First-principles data

At the DFT-r2SCAN level, La3Rh7P2 [Cmmm] shows an occupation n_3p per P atom of 3.4 and a centroid of the occupied P 3p PDOS (E$_{F}$ = 0) of -4.92 eV.

According to DFT-r2SCAN, Y$_{3}$Co$_{4}$Ge$_{4}$ [I-43m] has an occupation n_4p per Ge atom of 3.1 and a centroid of the occupied Ge 4p PDOS (E$_{F}$ = 0) of -3.45 eV.

At the DFT-r2SCAN level, DyNi4Au intermetallic [F-43m] shows an occupation n_5d per Dy atom of 2.6, a centroid of the occupied Dy 5d PDOS (E$_{F}$ = 0) of -2.78 eV, an occupation n_3d per Ni atom of 8.9, a centroid of the occupied Ni 3d PDOS (E$_{F}$ = 0) of -1.59 eV, an occupation n_5d per Au atom of 9.6 and a centroid of the occupied Au 5d PDOS (E$_{F}$ = 0) of -4.68 eV.

According to DFT-r2SCAN, lead zirconate titanate 50/50 [P4mm] has an occupation n_3d per Ti atom of 2.0, a centroid of the occupied Ti 3d PDOS (E$_{VBM}$ = 0) of -3.38 eV, an occupation n_2p per O atom of 4.9 and a centroid of the occupied O 2p PDOS (E$_{VBM}$ = 0) of -2.54 eV.

At the DFT-r2SCAN level, Pb$_{4}$Sn$_{3}$WO$_{13}$ [R3m] shows an occupation n_6s per Pb atom of 1.8, a centroid of the occupied Pb 6s PDOS (E$_{VBM}$ = 0) of -5.76 eV, an occupation n_6p per Pb atom of 1.0, a centroid of the occupied Pb 6p PDOS (E$_{VBM}$ = 0) of -3.07 eV, an occupation n_5s per Sn atom of 0.6 and a centroid of the occupied Sn 5s PDOS (E$_{VBM}$ = 0) of -6.66 eV.

According to DFT-r2SCAN, Hf$_{6}$NiSb$_{2}$ [P-62m] has an occupation n_5p per Sb atom of 3.6 and a centroid of the occupied Sb 5p PDOS (E$_{F}$ = 0) of -3.97 eV.

At the r2SCAN+rVV10 level, C8H8EuNO9 [P-1] shows an occupation n_4f per Eu atom of 6.2, a centroid of the occupied Eu 4f PDOS (E$_{VBM}$ = 0) of -0.99 eV, an occupation n_2p per C atom of 2.5, a centroid of the occupied C 2p PDOS (E$_{VBM}$ = 0) of -5.38 eV, an occupation n_2p per O atom of 4.7 and a centroid of the occupied O 2p PDOS (E$_{VBM}$ = 0) of -3.24 eV.

According to DFT-r2SCAN, Ta2W2Ru [I4/mmm] has an occupation n_5d per Ta atom of 3.8, a centroid of the occupied Ta 5d PDOS (E$_{F}$ = 0) of -3.37 eV, an occupation n_5d per W atom of 5.0, a centroid of the occupied W 5d PDOS (E$_{F}$ = 0) of -3.12 eV, an occupation n_4d per Ru atom of 7.3 and a centroid of the occupied Ru 4d PDOS (E$_{F}$ = 0) of -3.70 eV.